DFT results

1. 2×1-reconstructed Ge(100) with both atoms of each dimer terminated by one H apiece, reaction Ge-H* + SiCl4 → Ge-Cl* + SiHCl3, 1.28 nm² cell, gas at 10 Pa: transition-state theory on HSE06-D3(BJ)//r2SCAN+rVV10 (remark: r2SCAN+rVV10 missed its lab check on sticking probabilities) Arrhenius activation energy of the reaction from the adsorbed state (250 °C) 1.44 eV, log10 of the rate constant of the reaction from the adsorbed state in s⁻¹ (250 °C) -1.7, log10 of the reverse rate constant in s⁻¹ (250 °C) -1.0, log10 of the reaction probability per collision (250 °C) -13.6
2. clean TiN(100) surface, reaction MoCl5 → MoCl4* + Cl* at a full inhibitor layer of phenol (bound by phenol → C6H5O* + ½ H2; 5.6 per nm²), 1.78 nm² cell, gas at 10 Pa: transition-state theory on r2SCAN+rVV10 (remark: not checked against measurements; from a constrained structure, not a true saddle; its electronic state is in doubt; the adsorbed precursor is ionized, so this holds only at about one per cell; the top may be a constrained point on the way into the layer; with estimated vibrations) Arrhenius activation energy of the reaction from the adsorbed state (400 °C) 4.77 eV, log10 of the prefactor of the reaction from the adsorbed state in s⁻¹ (400 °C) 10.8, log10 of the rate constant of the reaction from the adsorbed state in s⁻¹ (400 °C) -24.9
3. bare CoSi2(111), ending in a Si-Co-Si trilayer, reaction [C6H6N]* + MoCl5 → Cl* + [C6H6N]MoCl4 at a full inhibitor layer of aniline (bound by aniline → C6H6N* + H*; 3.6 per nm²), less one molecule per cell,, 1.10 nm² cell, gas at 10 Pa: transition-state theory on r2SCAN+rVV10 (remark: not checked against measurements; from a constrained structure, not a true saddle; with estimated vibrations) Arrhenius activation energy of the reaction from the adsorbed state (400 °C) 0.28 eV, log10 of the prefactor of the reaction from the adsorbed state in s⁻¹ (400 °C) 13.2, log10 of the rate constant of the reaction from the adsorbed state in s⁻¹ (400 °C) 11.1, log10 of the reaction probability per collision (400 °C) 0.0
4. Cu (111), bare, reaction Ir(MeCp)(chd) → C12H14Ir* + H* (by C-H scission; Ir(MeCp)(chd) = (1,3-cyclohexadiene)(methylcyclopentadienyl)iridium) at a full inhibitor layer of aniline (bound by aniline → C6H6N* + ½ H2; 5.4 per nm²), less one molecule per cell,, 1.48 nm² cell, gas at 10 Pa: transition-state theory on r2SCAN+rVV10 (remark: not checked against measurements; with estimated vibrations) Arrhenius activation energy of the reaction from the adsorbed state (250 °C) 2.53 eV, log10 of the prefactor of the reaction from the adsorbed state in s⁻¹ (250 °C) 13.5, log10 of the rate constant of the reaction from the adsorbed state in s⁻¹ (250 °C) -10.9, log10 of the reverse rate constant in s⁻¹ (250 °C) 9.0, log10 of the reaction probability per collision (250 °C) -24.2